We ran DD-PBE0 on HSE06 geometries on O-site F paired with the Zn vacancy in ZnO (charge +1, spin 1, about Cs symmetry, nucleus: O with 4 Zn at 1.95 to 1.98 Å, 3.02 Å from the atom with the most spin, mean of 2 alike) and found that its isotropic ¹⁷O hyperfine coupling a is -1.73 MHz, its axial ¹⁷O hyperfine coupling b (A∥ = a + 2b) is -3.08 MHz, its quadrupole coupling eQVzz/h of ¹⁷O is -0.63 MHz and its net spin on the atom (in its Voronoi cell) is 0.033 electrons. When Al-site Zn in sapphire (Al2O3) (charge +1, spin 1, about C3 symmetry, nucleus: O with 4 Al at 1.87 to 1.99 Å, 2.63 Å from the atom with the most spin, mean of 3 alike) is calculated with PBEsol on HSE06 geometries, the isotropic ¹⁷O hyperfine coupling a is -2.05 MHz, the axial ¹⁷O hyperfine coupling b (A∥ = a + 2b) is -5.03 MHz, the quadrupole coupling eQVzz/h of ¹⁷O is 1.33 MHz and the net spin on the atom (in its Voronoi cell) is 0.063 electrons. We ran DFT-HSE06 on Zr-site La in HfZrO4 (Pc) (polar orthorhombic phase, Hf and Zr in alternate (001) planes, charge 0, spin 1/2, about C1 symmetry, nucleus: O with 1 O at 2.08 Å, 2 Hf at 2.19 to 2.34 Å and 2 Zr at 2.21 to 2.27 Å, 2.08 Å from the atom with the most spin) (remark: a lower, rearranged state exists) and found that its isotropic ¹⁷O hyperfine coupling a is -73.4 MHz, its axial ¹⁷O hyperfine coupling b (A∥ = a + 2b) is -65.3 MHz, its quadrupole coupling eQVzz/h of ¹⁷O is -6.39 MHz, its field-gradient asymmetry η is 0.20, its net spin on the atom (in its Voronoi cell) is 0.399 electrons and its net s spin on the atom (in its PAW sphere) is 0.012 electrons. We ran PBEsol on HSE06 geometries on a vacancy of O next to a vacancy of O in MgO (Fm-3m) (charge +1, spin 1/2, about D2h symmetry, nucleus: O with 6 Mg at 2.09 to 2.12 Å, 3.7 Å from the atom with the most spin, mean of 4 alike) and found that its isotropic ¹⁷O hyperfine coupling a is 5.54 MHz, its axial ¹⁷O hyperfine coupling b (A∥ = a + 2b) is -1.68 MHz, its quadrupole coupling eQVzz/h of ¹⁷O is 0.16 MHz and its net spin on the atom (in its Voronoi cell) is 0.006 electrons. When the In vacancy paired with the O vacancy in c-In2O3 (charge 0, spin 1/2, on the In site with 6 O at a mean 2.19 Å, about C1 symmetry, nucleus: O with 3 In at 2.17 to 2.28 Å, with the most spin) is calculated with PBEsol on HSE06 geometries (remark: this charge is never the stable one), the isotropic ¹⁷O hyperfine coupling a is -25.0 MHz, the axial ¹⁷O hyperfine coupling b (A∥ = a + 2b) is -91.4 MHz, the quadrupole coupling eQVzz/h of ¹⁷O is -7.22 MHz and the net spin on the atom (in its Voronoi cell) is 0.634 electrons. We ran DFT-HSE06 on an interstitial H atom paired with an O interstitial in hexagonal La2O3 (P-3m1) (charge 0, spin 1/2, about Cs symmetry, nucleus: O with 1 H at 1.47 Å and 4 La at 2.30 to 3.02 Å, part of the defect, 2.02 Å from the atom with the most spin) (remark: this charge is never the stable one) and found that its isotropic ¹⁷O hyperfine coupling a is -105 MHz, its axial ¹⁷O hyperfine coupling b (A∥ = a + 2b) is -71.1 MHz, its quadrupole coupling eQVzz/h of ¹⁷O is -6.95 MHz, its field-gradient asymmetry η is 0.03, its net spin on the atom (in its Voronoi cell) is 0.422 electrons and its net s spin on the atom (in its PAW sphere) is 0.015 electrons. When Si-site Zr paired with an interstitial H atom in low quartz (SiO2) (charge 0, spin 1/2, about C1 symmetry, nucleus: O with 2 Si at 1.61 to 1.62 Å, 3.36 Å from the atom with the most spin) is calculated with DD-PBE0 on HSE06 geometries (remark: this charge is never the stable one), the isotropic ¹⁷O hyperfine coupling a is -15.0 MHz, the axial ¹⁷O hyperfine coupling b (A∥ = a + 2b) is -1.32 MHz, the quadrupole coupling eQVzz/h of ¹⁷O is -5.50 MHz and the net spin on the atom (in its Voronoi cell) is 0.034 electrons. When an interstitial Ru atom in monoclinic HfO2 (charge -1, spin 1/2, about C1 symmetry, nucleus: O with 3 Hf at 2.06 to 2.14 Å, 2.83 Å from the atom with the most spin) is calculated with DFT-HSE06 (remark: this charge is never the stable one), the isotropic ¹⁷O hyperfine coupling a is -12.9 MHz, the axial ¹⁷O hyperfine coupling b (A∥ = a + 2b) is -3.32 MHz, the quadrupole coupling eQVzz/h of ¹⁷O is 1.09 MHz, the field-gradient asymmetry η is 0.53, the net spin on the atom (in its Voronoi cell) is 0.030 electrons and the net s spin on the atom (in its PAW sphere) is 0.002 electrons. We ran DD-PBE0 on HSE06 geometries on an interstitial H atom paired with an interstitial H atom in rutile (TiO2) (charge +1, spin 1/2, about C1 symmetry, nucleus: O with 3 Ti at 1.87 to 2.03 Å, 2.03 Å from the atom with the most spin) (remark: this charge is never the stable one) and found that its isotropic ¹⁷O hyperfine coupling a is 5.36 MHz, its axial ¹⁷O hyperfine coupling b (A∥ = a + 2b) is -2.58 MHz and its net spin on the atom (in its Voronoi cell) is 0.013 electrons. When O-site N in ZrSiO4 (I41/amd) (charge 0, spin 1/2, about Cs symmetry, nucleus: O with 1 Si at 1.63 Å and 2 Zr at 2.13 to 2.29 Å, 2.83 Å from the atom with the most spin, mean of 2 alike) is calculated with DFT-HSE06, the isotropic ¹⁷O hyperfine coupling a is -7.83 MHz, the axial ¹⁷O hyperfine coupling b (A∥ = a + 2b) is -3.76 MHz, the net spin on the atom (in its Voronoi cell) is 0.021 electrons, the net s spin on the atom (in its PAW sphere) is 0.001 electrons and the net p spin on the atom (in its PAW sphere) is 0.017 electrons. We ran DFT-HSE06 on C on O's site next to N on O's site in β-Ga2O3 (C2/m) (charge 0, spin 1/2, on the O site with 3 Ga at a mean 1.87 Å and the O site with 3 Ga at a mean 1.87 Å, about Cs symmetry, nucleus: O with 3 Ga at 1.84 to 1.96 Å, 3.11 Å from the atom with the most spin, mean of 2 alike) (remark: this charge is never the stable one) and found that its isotropic ¹⁷O hyperfine coupling a is -17.0 MHz, its axial ¹⁷O hyperfine coupling b (A∥ = a + 2b) is -5.21 MHz, its quadrupole coupling eQVzz/h of ¹⁷O is 6.91 MHz, its field-gradient asymmetry η is 0.03, its net spin on the atom (in its Voronoi cell) is 0.031 electrons and its net s spin on the atom (in its PAW sphere) is 0.002 electrons. When Cu on Ge's site in rutile GeO2 (P42/mnm) (charge -1, spin 1, about D2h symmetry, nucleus: O with 3 Ge at 1.87 to 1.91 Å, 4.43 Å from the atom with the most spin, mean of 8 alike) is calculated with DD-PBE0 on HSE06 geometries, the isotropic ¹⁷O hyperfine coupling a is -0.82 MHz, the axial ¹⁷O hyperfine coupling b (A∥ = a + 2b) is -0.65 MHz, the quadrupole coupling eQVzz/h of ¹⁷O is 8.13 MHz and the net spin on the atom (in its Voronoi cell) is 0.006 electrons. When Zr-site Si in monoclinic ZrO2 (charge +1, spin 1/2, about C1 symmetry, nucleus: O with 3 Zr at 2.08 to 2.17 Å, 2.71 Å from the atom with the most spin) is calculated with DD-PBE0 on HSE06 geometries, the isotropic ¹⁷O hyperfine coupling a is -5.25 MHz, the axial ¹⁷O hyperfine coupling b (A∥ = a + 2b) is -4.99 MHz, the quadrupole coupling eQVzz/h of ¹⁷O is 1.04 MHz and the net spin on the atom (in its Voronoi cell) is 0.027 electrons. We ran DD-PBE0 on HSE06 geometries on Mn on Ga's site in InGaZnO4 (P2/m) (Ga and Zn ordered in rows, charge 0, spin 2, about Cs symmetry, nucleus: O with 2 Zn at 1.96 Å, 1 Mn at 1.97 Å and 1 Ga at 2.08 Å, 1.97 Å from the atom with the most spin) and found that its isotropic ¹⁷O hyperfine coupling a is -8.28 MHz, its axial ¹⁷O hyperfine coupling b (A∥ = a + 2b) is 0.99 MHz, its quadrupole coupling eQVzz/h of ¹⁷O is 1.24 MHz and its net spin on the atom (in its Voronoi cell) is 0.069 electrons. We ran PBEsol on HSE06 geometries on Si on N's site next to interstitial O in beta-Si3N4 (P63/m) (charge 0, spin 1/2, on the N site with 3 Si at a mean 1.74 Å, about C1 symmetry, nucleus: O with 2 Si at 1.63 to 1.65 Å, part of the defect, 2.8 Å from the atom with the most spin) (remark: this charge is never the stable one) and found that its isotropic ¹⁷O hyperfine coupling a is -17.1 MHz, its axial ¹⁷O hyperfine coupling b (A∥ = a + 2b) is -6.51 MHz, its quadrupole coupling eQVzz/h of ¹⁷O is -5.09 MHz and its net spin on the atom (in its Voronoi cell) is 0.046 electrons. When Sn-site Al paired with the O vacancy in rutile SnO2 (P42/mnm) (charge +2, spin 1/2, about Cs symmetry, nucleus: O with 1 Al at 1.91 Å and 2 Sn at 2.12 to 2.13 Å, 2.63 Å from the atom with the most spin, mean of 2 alike) is calculated with PBEsol on HSE06 geometries, the isotropic ¹⁷O hyperfine coupling a is -5.49 MHz, the axial ¹⁷O hyperfine coupling b (A∥ = a + 2b) is -14.0 MHz, the quadrupole coupling eQVzz/h of ¹⁷O is 4.69 MHz and the net spin on the atom (in its Voronoi cell) is 0.091 electrons.